Computed values

transition-state theory on optB88-vdW//r2SCAN+rVV10 predicts that acetylacetone (enol) adsorbed on clean (110) surface of molybdenum (surface cell area 1.12 nm², p = 10 Pa) (remark: not checked against measurements) has a log10 of the equilibrium site occupancy (fraction of sites) by the intact molecule at 250 °C, neglecting reactions of 0.0.
r2SCAN+rVV10 predicts that cation-deficient wurtzite AlN with 2.08% of cation sites vacant to compensate Ge on 6.25% of cation sites (stress-free, Al44Ge3N48 SQS supercell, one configuration, monodomain) (remark: not checked against measurements) has an e33 piezoelectric coefficient of 1.56 C m⁻², an e31 piezoelectric coefficient of -0.64 C m⁻², an e15 piezoelectric coefficient of -0.31 C m⁻² and an e31,f of -1.09 C m⁻².
r2SCAN-D4//ωB97X-D3(BJ) predicts that the gas-phase DEA reaction BiBr3 + e⁻ → BiBr2⁻ + Br (remark: not checked against measurements) has a 0 K thermochemical threshold energy of 0.12 eV.
r2SCAN gives an atom of chlorine replacing aluminum at the coincidence interface joining the (111) face of Al3Sc to the (0001) face of titanium (most stable site, 1 solute atom per 0.87 nm² of interface area, commensurate at 1:4 surface cells, rotation 0°, ε(Ti) = -1.6% and -1.6%) (remark: an idealized interface, with no sites tried inside the Ti) a shortest Cl-Ti distance from the solute of 2.40 Å, a shortest Cl-Sc distance from the solute of 2.86 Å, a shortest Cl-Al distance from the solute of 2.96 Å, a Hirshfeld magnetic moment of the Cl solute of 0.00 μ_B and a site volume of the Cl solute from Voronoi tessellation of 17.5 Å^3.
rev-vdW-DF2 predicts that CH3NC(CH3)NCH2 on the mixed aluminum/scandium-terminated Al3Sc (111) surface (remark: this method missed its lab check on binding energies) has a Gibbs free energy change on adsorption (harmonic) at 200 °C and 10 Pa of -1.63 eV, a Gibbs free energy change on adsorption (harmonic) at 300 °C and 10 Pa of -1.33 eV and a Gibbs free energy change on adsorption (harmonic) at 400 °C and 10 Pa of -1.04 eV.
r2SCAN on r2SCAN+rVV10 geometries gives a surface O atom (bonded to H and 2 Hf; 0.1 Å above the adsorbate-free surface's top heavy atom) beside reacted HCl (split into Cl (on Hf) and H (on O)) on bare monoclinic HfO2(-111) (coverage 0.76 per nm²) (remark: other products may be lower) a net Bader charge of the oxygen atom in the ground state of -1.31 e and an atoms-in-molecules (AIM) charge on O with the core vacancy present and its charge counted of -0.82 e.
r2SCAN gives Sb-substituted Si3Ge (P-4m2, 2.08% of Ge atoms replaced, dopant density 2.5×10²⁰ cm⁻³) (atomically ordered alloy, neutral dopants on a regular lattice, r2SCAN cell of the dopant-free crystal, SOC off) (remark: the same calculation in HSE06 missed its lab check; the sampled k-points may miss some valleys) an E_F − E_V of 0.775 eV, an electron effective mass from the plasma frequency of 0.433 m0 and an unscreened free-carrier plasma energy of 0.894 eV.
ωB97X-D3(BJ) predicts that gaseous ReO(NMe2) (name: (dimethylamido)oxorhenium) has a Hirshfeld charge q(Re) of 0.28 e, a Hirshfeld charge q(O) of -0.32 e, a dimethylamido ligand charge (Hirshfeld) of 0.04 e, an unpaired spin population on rhenium from Hirshfeld analysis of 1.88, an unpaired spin population on oxygen from Hirshfeld analysis of 0.04 and a dimethylamido ligand spin population from Hirshfeld analysis of 0.08.
r2SCAN+rVV10 gives one CO2 molecule in amorphous SiO2 (low density) (at rest in the lowest-energy site of one cell, centered 3.04 Å from the nearest atom of the pristine glass, shortest O–O contact 2.95 Å) (remark: the glass is a bond-switching model) a 7th highest harmonic vibrational wavenumber of the guest in the rigid glass of 70 cm^-1, a 8th highest harmonic vibrational wavenumber of the guest in the rigid glass of 40 cm^-1 and a 9th highest harmonic vibrational wavenumber of the guest in the rigid glass of 40 cm^-1.
r2SCAN predicts that Si migration by the vacancy mechanism in Ti2AlN (P63/mmc) (on Al's site, paired with a vacancy of Al) (remark: not checked against measurements; activation energies built on it missed their lab check) has an E_m in the (001) plane of 0.83 eV and a highest saddle-point energy for solute jumps, relative to the most stable solute–vacancy pair of 0.61 eV.
harmonic transition-state theory on rev-vdW-DF2 predicts that the reaction CH3N* → CH2N* + H* on Ni(111) (remark: this method missed its lab check on barriers) has a lg(k_fwd/s⁻¹) at 200 °C of 4.8, a lg(k_fwd/s⁻¹) at 300 °C of 6.2, a lg(k_fwd/s⁻¹) at 400 °C of 7.1 and a log10 of the reverse reaction rate per site in s⁻¹ at unit coverages and 300 °C of 6.5.
B2GP-PLYP-D3(BJ)//ωB97X-D3(BJ) gives the formation of the ScCl2⁺/H⁻ ion pair in electron collisions with free ScHCl2 molecules (remark: not checked against measurements) a 0 K thermochemical threshold energy of 9.55 eV.
rev-vdW-DF2 predicts that C-for-Se substitution in suspended single-layer GeSe with puckered (phosphorene-like) structure (remark: not checked against measurements) has a formation energy when neutral (from graphite and solid Se) of 3.97 eV.
PBE0-D3(BJ)//ωB97X-D3(BJ) predicts that gaseous Ta(NEt2) (name: (diethylamido)tantalum) (remark: the singlet is spin-contaminated, so the true gap is probably about twice this) has an electronic energy difference (singlet minus triplet) of 0.33 eV.
r2SCAN-D4//ωB97X-D3(BJ) gives gaseous SiI (name: iodosilylidyne radical) (remark: not checked against measurements) a vertical ionization energy of 7.39 eV, an EA_v of 1.43 eV, an EA_adiab of 1.62 eV and an anion vertical electron detachment energy (VEDE) of 1.71 eV.
rev-vdW-DF2 predicts that CHNH2* on TiSi2(131) (C54 phase, Si/Ti termination, cell with a < b < c) has a d_min(C–Si), adsorbate C to surface Si of 1.86 Å, a d_min(C–Ti), adsorbate C to surface Ti of 2.22 Å, a d_min(N–Ti), adsorbate N to surface Ti of 2.17 Å, a C–H bond distance in the adsorbate of 1.12 Å, a C–N bond distance in the adsorbate of 1.46 Å and a N–H bond distance in the adsorbate of 1.02 Å.
TASK on r2SCAN+rVV10 geometries gives a polar Pca2_1 Hf0.5Zr0.5O2(001) slab between the Ta faces of two TaN(111) electrodes shorted together (8 cation layers, ordered alloy, rock-salt TaN strained to match the film, abrupt interfaces, single domain, polarization referenced to cubic fluorite) (remark: the same calculation in r2SCAN+rVV10 missed its lab check; an electrode reconstructed; includes any change in the interface's bonding) an n-type SBH difference between polarization states (away from minus toward the electrode) of -0.74 eV.
ωB97M-V//ωB97X-D3(BJ) gives the fragmentation of gaseous WCl5(NCO) into WCl5 and NCO⁻ upon electron capture (remark: not checked against measurements; far from the other functionals) a 0 K thermochemical threshold energy of -1.16 eV.
RPBE//r2SCAN+rVV10 gives the reaction 1/2 H2(g) → H(surface) on initially bare Pt(111), after adsorbing 7.5 H per nm² (0.80 nm² cell) (remark: r2SCAN+rVV10 missed its lab check; r2SCAN+rVV10's magnetism here may be an artefact) a cumulative average reaction energy up to this coverage, starting from zero of -0.31 eV and a mean ΔE_rxn from 5.0 nm⁻² up to this coverage of -0.26 eV.
one-shot HSE06 on r2SCAN+rVV10 orbitals and geometries predicts that a substrate-free HfO2 film with a thickness of 6 cation layers, cut parallel to the (001) plane of the polar Pca21 crystal (polar c axis, 1×2 cell, 2 OH⁻ on the P+ face and 2 H⁺ on the P− face, 1 Ba_Hf + 1 V_O per 52 Å² cell, Ba in the outermost cation layer of the P+ face) (remark: the same calculation in r2SCAN+rVV10 missed its lab check; the doped film is only metastable with the dopants in the middle; includes a lasting rearrangement of the host with the dopants in the middle) has a segregation energy from the film's middle (negative if favorable) of -2.345 eV per Ba.
optB88-vdW//rev-vdW-DF2 predicts that CH3CH2CH2* dissociation to CH3CH2CH* + H* on the NiSi(111) surface exposing both Ni and Si (remark: the same calculation in rev-vdW-DF2 missed its lab check; the barrier may be too low, as DFT didn't follow the whole path) has an E_a from the adsorbed reactant of 1.42 eV.
r2SCAN predicts that a Ga atom (bonded to 4 O at 1.84 to 1.85 Å) in amorphous phase of In-Ga-Zn-O with 2:3:1 cation stoichiometry (quenched structure 2, no defects) (remark: such values missed their lab check; a learned potential made the glass) has a ⁷¹Ga C_Q of 11.0 MHz and a quadrupolar asymmetry parameter η_Q of 0.14.
r2SCAN-D4//ωB97X-D3(BJ) predicts that the gas-phase dissociative electron attachment e⁻ + SiH2MeCl → SiH2Cl + CH3⁻ (remark: not checked against measurements) has a 0 K thermochemical threshold energy of 3.70 eV.
ωB97M-V//PBE0-D3(BJ) gives the gas-phase reaction SiH3(OMe) → SiH4 + HCHO (remark: not checked against measurements) a heat of reaction at 298 K (ΔH, negative if exothermic) of 169.3 kJ/mol, a reaction free energy at 298 K and 1 bar of 132 kJ/mol, a reaction free energy at 500 K and 1 bar of 105 kJ/mol and a reaction free energy at 700 K and 1 bar of 79 kJ/mol.
TASK gives V_O with 2 added H near the a-HfO2/a-InGaZnO4 interface (2.4 angstroms inside the InGaZnO4 (amorphous) from interface 1) (remark: one site in one model; shallow levels aren't counted; the passivant doesn't stay bonded at the defect; includes a wider rearrangement of the stack) a most stable defect charge state with the Fermi energy at the amorphous InGaZnO4 valence-band edge of 4 e and a thermodynamically stable charge state for E_F at the a-InGaZnO4 CBM of 0.00 e.
PBEsol gives a single Ru adatom at a B step (with a triangular microfacet) of Ru(0001), with Zn in every third edge site (remark: the same calculation in r2SCAN+rVV10 missed its lab check on barriers; functionals disagree on its spin; the added element's arrangement is assumed) an activation energy for adatom hopping on the upper terrace of 0.829 eV, an edge-diffusion activation barrier at the lower step edge (hop mechanism) of 0.999 eV, a hopping barrier for interlayer transport down the step, measured from the upper-edge site of 0.827 eV, a step-edge (Ehrlich–Schwoebel) barrier for interlayer hopping, descent saddle minus terrace saddle of 0.329 eV, an E_ex for descent of the step (from the upper edge) of 0.208 eV and an excess energy of the exchange-descent transition state over the terrace-diffusion transition state of -0.290 eV.
transition-state theory on ωB97M-V//r2SCAN+rVV10 (no better than guessing on published processes) predicts that the initial uptake of methylsilane with no inhibitor on Si0.5Ge0.5(100)-(2×1), with one H on each dimer atom versus amorphous SiO2 with 4.1 OH per nm² (precursor gas at 10 Pa) (remark: r2SCAN+rVV10 missed its lab check on sticking probabilities; first steps on ideal surfaces, not a film's selectivity; one patch of a glass that a learned potential made; the slab has a lower form; this approach missed its lab check on selectivity) has a log10 of the uptake rate on H-terminated SiGe over that on SiO2 (400 °C) of -2.8, a log10 of the uptake rate on H-terminated SiGe over that on SiO2 (500 °C) of -2.2 and a log10 of the uptake rate on H-terminated SiGe over that on SiO2 (600 °C) of -2.5.
a collision-limit estimate on ωB97M-V//PBE0-D3(BJ) predicts that the gas-phase reaction SiCl3(NHtBu) → SiCl3 + NHtBu (remark: not checked against measurements) has a log₁₀ of the upper-bound high-pressure-limit rate coefficient in s⁻¹ at 200 °C of -28.8, a log₁₀ of the upper-bound high-pressure-limit rate coefficient in s⁻¹ at 300 °C of -20.3 and a log₁₀ of the upper-bound high-pressure-limit rate coefficient in s⁻¹ at 400 °C of -14.3.
a collision-limit estimate on CCSD(T)//PBE0-D3(BJ) predicts that the gas-phase reaction GeBr3 → GeBr2 + Br (remark: not checked against measurements) has a log₁₀ of the upper-bound high-pressure-limit rate coefficient in s⁻¹ at 200 °C of 1.8, a log₁₀ of the upper-bound high-pressure-limit rate coefficient in s⁻¹ at 300 °C of 4.3 and a log₁₀ of the upper-bound high-pressure-limit rate coefficient in s⁻¹ at 400 °C of 6.1.
r2SCAN predicts that a Ga atom (bonded to 4 O; 3.24 Å from the defect) at interstitial H (charge -1; as H on metal; nearest metals Ga at 1.6 Å, Ga at 2.1 Å, Zn at 2.9 Å, Ga at 3.2 Å and Ga at 3.2 Å) in amorphous In-Ga-Zn oxide (In:Ga:Zn = 2:1:2) (remark: such values missed their lab check; a learned potential made the glass; usually not the lowest form at this charge) has a ⁷¹Ga C_Q of 26.4 MHz and a quadrupolar asymmetry parameter η_Q of 0.57.
r2SCAN+rVV10 gives HfO2:Y,Si (antipolar Pbca, Y = 12.5% of cations, Si = 6.25% of cations, compensating V_O = 3.12% of O sites) (zero stress, one Hf26Y4Si2O62 special quasirandom structure (SQS)) an ECN of O of 3.1 and a mean bond length at O sites of 2.082 Å.
LDA on r2SCAN+rVV10 geometries gives a freestanding (100)-oriented antipolar Pbca Hf0.5Zr0.5O2 thin film with a thickness of 8 cation layers (clean slab, Hf and Zr on alternating planes, indexed to a 10.0 × 5.2 × 5.1 Å bulk cell) (remark: not checked against measurements) a specific surface energy (mean of both faces) of 2.05 J/m^2, a relative energy with the bulk monoclinic (P21/c) phase set to zero of 451.4 meV per cation, a relative energy of the parent bulk polymorph, referenced to bulk monoclinic P21/c of 26.8 meV per cation and a magnitude of the vacuum potential step across the slab of 0.00 eV.